Computed values

Calculations on the band of the Si-Si stretch of Si bonded to C, two O and Si (mixed with the motion of the slab's own bonds; one mode per cell) at the reacting site after the step Si-H* + Si(nPr)(OMe)3 → Si-Si(nPr)(OMe)2* + MeOH on Si(100)-(2×1), with one H on each dimer atom (1.2 nm² cell) with r²SCAN+rVV10 (remark: the product may have lower forms) yield a harmonic frequency of 485 1/cm and a harmonic vibrational frequency upon H-to-D isotopic substitution of 456 1/cm.
With r²SCAN+rVV10, we obtain for the band of the Mo-Cl stretch of Cl bonded to Mo (mixed with the skeletal bend at Mo bonded to three Cl and two O; one mode per cell) at the reacting site after the step O-MoCl4* + H2O → O-MoCl3(OH)* + HCl (earlier: MoCl5 binds at O-H and loses Cl as HCl) on alpha-cristobalite SiO2 (101) surface carrying 4.9 × 10¹⁴ single silanols/cm² (cell area 1.6 nm²) (remark: such values missed their lab check in r2SCAN+rVV10; the product may have lower forms; less sure, as it couples to atoms that were held) a harmonic frequency of 415 1/cm and a harmonic vibrational frequency upon H-to-D isotopic substitution of 416 1/cm.